Calculated properties

## gas-phase Ir(O)H fragmenting into IrH and atomic oxygen
CCSD(T)//ωB97X-D3(BJ) results
remark: not checked against measurements; some of this molecule's thresholds have a large triples correction
bond dissociation energy at 0 K: 4.71 eV

## the gas-phase dissociation TaCl4(NC4H8) → TaCl4 + NC4H8, ligand: pyrrolidino
B2GP-PLYP-D3(BJ)//ωB97X-D3(BJ) results
remark: not checked against measurements
bond dissociation energy at 0 K: 3.61 eV

## gas-phase dissociation Si(NMe2)(OMe)3 → Si(NMe2)(OMe)2 + OCH3
B2GP-PLYP-D3(BJ)//ωB97X-D3(BJ) results
remark: not checked against measurements
bond dissociation energy at 0 K: 5.24 eV

## gas-phase dissociation GaMe2(hfac) → GaMe(hfac) + CH3, hfac: hexafluoroacetylacetonato
ωB97M-V//ωB97X-D3(BJ) results
remark: not checked against measurements
bond dissociation energy at 0 K: 3.01 eV